{"compound": "CaSc4Rh5", "space_group": "P4/mmm", "method": "r2SCAN", "mean energy for a set of vacant lattice sites [eV]": 1.68}
{"compound": "U2Au3Ga", "space_group": "C2/c", "method": "r2SCAN", "shear modulus of elasticity [GPa]": 33, "elastic modulus [GPa]": 88}